At the DFT (r2SCAN) level, the (101) surface of V5GaGe2 [I4/mcm] (4.3 Å thick layer) shows a workfunction of 4.32 eV.

At the TASK level, Rb2Cu2HfTe4 [C222] shows a CBM effective mass of 0.56 mₑ.

According to DFT (r2SCAN), the neutral point defect v_Sb (site 1 of 2) in Sn2Sb2Te5 [Cm] (simulation box of 36 atoms) has a calculated E_gap (HOMO-LUMO) of 0.000 eV.

At the DFT (r2SCAN) level, LuPdSn [P31m] shows a unit cell dimension a of 7.465 Å and a lattice parameter c of 3.883 Å.

At the MACE-MPA-0 (machine-learned potential) level, BiSb3Se6 [P21/m] shows a formation energy of -0.29 eV per atom.

According to PBEsol+DMFT, Sn substituting for Mg (next to 3 Ag, 4 Au, 6 Mg and 1 Rh) in Mg4RhAu2Ag [R-3m] (1 in 16) has a largest screened d-shell local moment in the paramagnetic phase of 0.034 μ_B and a maximum short-time (τ = 0) d-shell moment of 0.957 μ_B.

According to DFT (PBEsol), Sr2Fe2OSe2F2 [I4/mmm] has a N(E) within ~0.2 eV of EF of 0.490 states/eV per atom, a spin polarization ratio near the Fermi energy of -30.63 % and a maximum local spin moment of 3.197 μ_B.

According to DFT (PBEsol), TaNb11 [Immm] has a N(E) within ~0.4 eV of EF of 1.398 states/eV per atom.